Task: estimate the r²SCAN result for decohesion between adjacent (10-11) planes in vanadium disilicide (VSi2) in P6222, no. 180 (C40-type, non-planar (corrugated) cut, the halves interpenetrating by 0.03 Å, both faces Si-terminated) (remark: not checked against measurements; r2SCAN probably overstates the clean faces' magnetism; this cut was chosen for its relaxed work, and a flat one may break fewer bonds).
Answer: sum of the unrelaxed surface energies of the two cleavage faces (γ1 + γ2) 4.95 J/m², maximum traction under rigid separation 35.9 GPa, separation δ at maximum traction 0.6 angstrom and ideal work of separation per severed bond (no relaxation) 0.52 eV

Q: What does RPBE on rescaled r2SCAN geometries give for decohesion between adjacent (110) planes in vanadium nitride (VN) in Fm-3m, no. 225 (separated between two adjacent mixed V–N layers, originally 1.45 Å apart) (remark: not checked against measurements; a lower magnetic state may have been missed; may be of another magnetic state; in r2SCAN the structure is unstable, or nearly so, even before it's strained)?
A: The sum of the unrelaxed surface energies of the two cleavage faces (γ1 + γ2) is 4.57 J/m².

Q: What does PBEsol on rescaled r2SCAN geometries give for decohesion between adjacent (11-20) planes in lithium tantalate (LiTaO3) in R3c, no. 161 (LiNbO3 structure type, corrugated cleavage plane, 0.72 Å interlock, both surfaces O-terminated) (remark: not checked against measurements)?
A: The sum of the unrelaxed surface energies of the two cleavage faces (γ1 + γ2) is 4.77 J/m² and the rigid-block cohesive strength estimated at the separation of maximum traction in r2SCAN is 32.5 GPa.